Computed values

Within HSE06, V_O near the a-HfO$_{2}$/a-InGaZn$_{4}$O$_{7}$ interface (distance to interface 1 = 1.0 Å, in a-HfO$_{2}$, nearest neighbors 2 × Hf, 1 × Zn) (remark: one site in one model; one charge is only metastable; the defect moves or rebonds away from this site; not converged with the cell's size; a charge may be bound only by the small cell; a lower structure may be missing; this method missed its lab check; includes rebonding) is found to have a Franck–Condon (vertical) transition level from charge +1 to +2, above E$_{v}$ of a-InGaZn$_{4}$O$_{7}$ of 1.32 eV and a ΔQ (+2/+1) of 21.7 amu^½ Å.

an O vacancy near the interface of amorphous Al2O3 on amorphous InGaZn4O7 (3.9 Å into the amorphous Al2O3 from interface 2, at a site bonded to 4 Al) was studied in HSE06 (remark: one site in one model; one charge is only metastable; a nearby site is lower; a lower state of another sort isn't counted; a lower structure may be missing; this method missed its lab check; includes rebonding), where its Franck–Condon (vertical) transition level from charge +1 to +2, above E$_{v}$ of a-InGaZn$_{4}$O$_{7}$ equals 1.52 eV, its E(q = +2, geometry of q = +1) − E(q = +2, relaxed geometry) equals 2.67 eV and its ΔQ (+2/+1) equals 11.5 amu^½ Å.